Calculated properties

Crystal & Symmetry & Functional & D_calc [g/cc] & Energy above the convex hull of competing phases [meV atom⁻¹] \\
\hline
Li2NiMnTi2O8 & C2/m & r²SCAN+U & 4.07 & 30 \\